Simulation summary

clean TiN(100), ordered monolayer of the thiol C12H26S (R-SH → RS* + ½ H2, R = dodecyl), 3.2 × 10¹⁴ molecules/cm², 2 per cell / r2SCAN+rVV10 on rev-vdW-DF2 geometries (remark: not checked against measurements) / ΔE_rxn per molecule (vs uncoated surface + gas, negative if favourable) -2.27 eV / bare-substrate work function 2.79 eV
bare Cu(100), ordered monolayer of the alkyne C20H38 (R-C≡CH → RCC* + ½ H2, R = octadecyl), 5.26 molecules per nm², 2 per cell / rev-vdW-DF2 (remark: not checked against measurements) / ΔE_rxn per molecule (vs uncoated surface + gas, negative if favourable) -2.48 eV / areal reaction energy ΔE/A (uncoated surface and gas as reference, ΔE < 0 favorable) -13.0 eV/nm² / bare-substrate work function 4.83 eV
bare α-Al2O3(0001), ordered monolayer of the thiol C10H5F17S (R-SH → RS* + H*, R = 1H,1H,2H,2H-perfluorodecyl, H* on a surface anion), 2.56 molecules per nm², 1 per cell / optB88-vdW on rev-vdW-DF2 geometries (remark: not checked against measurements) / ΔE_rxn per molecule (vs uncoated surface + gas, negative if favourable) -2.98 eV
clean Cu2O(111), ordered monolayer of the sulfonic acid C12H26O3S (R-SO3H → RSO3* + H*, R = dodecyl, H* on a surface anion), 4.84 × 10¹⁴ molecules/cm², 3 per cell / r2SCAN+rVV10 on rev-vdW-DF2 geometries (remark: not checked against measurements; a non-stoichiometric surface may be more stable; not every molecule is bonded to the surface; protons moved, so the layer isn't quite the equation's product; includes a rearrangement of the surface) / ΔE_rxn per molecule (vs uncoated surface + gas, negative if favourable) -2.68 eV
bare (001) surface of the monoclinic polymorph of HfO2, ordered monolayer of the amine C10H6F17N (R-NH2 → RNH2*, R = 1H,1H,2H,2H-perfluorodecyl), 2.53 × 10¹⁴ molecules/cm², 2 per cell / BEEF-vdW on rev-vdW-DF2 geometries (remark: not checked against measurements; includes a rearrangement of the surface) / ΔE_rxn per molecule (vs uncoated surface + gas, negative if favourable) -2.14 eV
clean W(110), ordered monolayer of the carboxylic acid C13H26O2 (R-COOH → RCOO* + ½ H2, R = dodecyl), 4.72 × 10¹⁴ molecules/cm², 1 per cell / optB88-vdW on rev-vdW-DF2 geometries (remark: not checked against measurements) / ΔE_rxn per molecule (vs uncoated surface + gas, negative if favourable) -3.61 eV
silanol-terminated alpha-quartz SiO2(0001) (9.7 OH nm⁻², all geminal), ordered monolayer of the aminosilane C15H35NSi (O-H* + R-SiMe2(NMe2) → O-SiMe2R* + HNMe2, R = undecyl), 2.44 × 10¹⁴ molecules/cm², 2 per cell / r2SCAN+rVV10 on rev-vdW-DF2 geometries (remark: not checked against measurements) / ΔE_rxn per molecule (vs uncoated surface + gas, negative if favourable) -1.19 eV
clean Au(111), ordered monolayer of the carboxylic acid C9H18O2 (R-COOH → RCOO* + ½ H2, R = octyl), 3.92 × 10¹⁴ molecules/cm², 2 per cell / BEEF-vdW on rev-vdW-DF2 geometries (remark: not checked against measurements; without the herringbone reconstruction) / ΔE_rxn per molecule (vs uncoated surface + gas, negative if favourable) -0.01 eV / bare-substrate work function 5.39 eV
clean Mo(110), ordered monolayer of the thiol C2H6S (R-SH → RS* + ½ H2, R = ethyl), 3.58 × 10¹⁴ molecules/cm², 1 per cell / rev-vdW-DF2 (remark: not checked against measurements) / ΔE_rxn per molecule (vs uncoated surface + gas, negative if favourable) -2.64 eV / areal reaction energy ΔE/A (uncoated surface and gas as reference, ΔE < 0 favorable) -9.4 eV/nm² / bare-substrate work function 4.84 eV
clean anatase TiO2(101) surface, ordered monolayer of the carboxylic acid C3H6O2 (R-COOH → RCOO* + H*, R = ethyl, H* on a surface anion), 5.17 × 10¹⁴ molecules/cm², 2 per cell / r2SCAN+rVV10 on rev-vdW-DF2 geometries (remark: not checked against measurements; protons moved, so the layer isn't quite the equation's product) / ΔE_rxn per molecule (vs uncoated surface + gas, negative if favourable) -1.46 eV
bare Co(0001), ordered monolayer of the alkyne C10H18 (R-C≡CH → RCC* + ½ H2, R = octyl), 4.76 molecules per nm², 1 per cell / BEEF-vdW on rev-vdW-DF2 geometries (remark: not checked against measurements) / ΔE_rxn per molecule (vs uncoated surface + gas, negative if favourable) -1.72 eV / bare-substrate work function 5.14 eV
bare Ru(0001), ordered monolayer of the thiol C12H10S (R-SH → RS* + ½ H2, R = biphenyl-4-yl), 4.54 molecules per nm², 2 per cell / BEEF-vdW on rev-vdW-DF2 geometries (remark: not checked against measurements) / ΔE_rxn per molecule (vs uncoated surface + gas, negative if favourable) -2.06 eV / bare-substrate work function 5.23 eV